compound & symmetry & case & functional & formation energy [eV] \\
\hline
Rb2KPdF6 & I4/m & neutral K-on-Rb antisite, 30-atom cell, from the pure elements & DFT-PBEsol & 0.1 \\